Simulation summary

At the GGA-PBE level, a neutral Co self-interstitial in cobalt nickel silicide CoNiSi4 (Pmmn) (24-atom simulation cell, with respect to the elemental phases) (remark: doubtful: it includes the strain energy of another functional's geometry) shows an E_f of 0.46 eV.
According to DFT-LDA, a neutral O monovacancy (site 2 of 6) in lead tin titanium oxide Pb3SnTi2O9 (P1) (45-atom simulation cell, with respect to the elemental phases) (remark: doubtful: it relaxed to a cell whose proportions differ from the given one's by over 8%) has an E_f of 3.49 eV.
According to revTPSS, a neutral Si vacancy (site 2 of 2) in Ge3Si (P3m1) (32-atom cell, Ge-rich) (remark: doubtful: it includes the strain energy of another functional's geometry) has an E_f of 2.33 eV.
According to SevenNet-l3i5 (machine-learned potential), a neutral O monovacancy (next to 4 Mg) in magnesium zinc oxide MgZnO2 (P3m1) (32-atom simulation cell, with respect to the elemental phases) has an E_f of 6.47 eV.
At the PET-MAD-S 1.6 (machine-learned potential) level, a neutral W monovacancy in tantalum tungsten sulfide TaWS4 (P-3m1) (36-atom simulation cell, with respect to the elemental phases) (remark: doubtful: it includes the strain energy of another functional's geometry) shows an E_f of 5.58 eV.
According to DFT-LDA, a neutral Bi monovacancy (site 1 of 3) in Bi3SbTe6 (Cm) (30-atom simulation cell, with respect to the elemental phases) (remark: doubtful: it includes the strain energy of another functional's geometry) has an E_f of 2.69 eV.
At the GGA-PBEsol level, neutral Al on the As site (next to 1 Al and 3 Ga) in Al2GaPAs2 (P3m1) (24-atom simulation cell, with respect to the elemental phases) (remark: doubtful) shows an E_f of 2.50 eV.
According to GGA-PBEsol, a neutral Ru-on-Ti antisite in TiNbRuMo (F-43m) (32-atom cell, from the pure elements) has an E_f of 0.62 eV.
At the GGA-PBE level, a neutral interstitial F atom in rhodochrosite (manganese carbonate) (R-3c) (40-atom simulation cell, with respect to the elemental phases) shows an E_f of -0.79 eV.
According to DFT-LDA, a neutral Ge vacancy (site 7 of 7) in Ge7Si3 (R3m) (30-atom cell, Si-rich) (remark: doubtful) has an E_f of 2.56 eV.
According to RPBE, a neutral Se-on-S antisite in MgCdSSe (P3m1) (36-atom cell, from the pure elements) (remark: doubtful: it includes the strain energy of another functional's geometry) has an E_f of 0.29 eV.
According to GGA-PBE, a neutral N monovacancy (next to 3 Ge and 1 Sn) in SnGe4SiN8 (C2/m) (28-atom simulation cell, with respect to the elemental phases) has an E_f of 1.62 eV.
At the BLYP level, a neutral Si interstitial in Sr3CaSi8 (R32) (24-atom cell, from the pure elements) (remark: doubtful: it includes the strain energy of another functional's geometry) shows an E_f of 2.98 eV.
According to GGA-PBEsol, a neutral interstitial C atom in barium molybdenum oxide Ba3Mo2O7 (I4/mmm) (24-atom simulation cell, with respect to the elemental phases) has an E_f of 7.54 eV.
According to r²SCAN, a neutral Al self-interstitial in Al2GaAsSb2 (P1) (24-atom simulation cell, with respect to the elemental phases) (remark: doubtful: it includes the strain energy of another functional's geometry) has an E_f of 1.96 eV.
According to GGA-PBE, a neutral interstitial Li atom in cesium hexachloroplatinate (Fm-3m) (36-atom simulation cell, with respect to the elemental phases) has an E_f of -1.32 eV.